## aqueous SiF$_3$-N(CH$_3$)$_2$ + HF + H$_3$O⁺ reaction (Si–N cleavage, SiCN cluster model), 3 additional explicit water molecules, 1 M preassociated etchant, associative pathway
r2SCAN-D4/SMD//B3LYP-D4 results
remark: this method missed its lab check; the change with temperature is unreliable; ωB97M-V's Si-N barriers are far below those from measured etch rates
log₁₀(k$_{TST}$/s⁻¹) per bond (80 °C, [preassociated etchant] = 1 M): 2.5